First-principles data

crystal; case; functional; remark; quadrupole coupling C_Q of ¹⁷O [MHz]
InGaZnO4 with an amorphous structure; "O atom (bonded to 3 Ga; to 1 In and 2 Ga without the defect; 3.70 Å from the defect) at an O vacancy holding one H (charge -1; as H on metal; the missing O was bonded to 3 In and 1 Ga; nearest metals Ga at 1.5 Å, Zn at 1.9 Å, Ga at 2.2 Å, Zn at 3.2 Å and Ga at 3.3 Å)"; LAK on r2SCAN geometries; "such values missed their lab check; a learned potential made the glass; metals trap two of the electrons, and in HSE06 such forms are almost never as stable as charge +1"; 4.30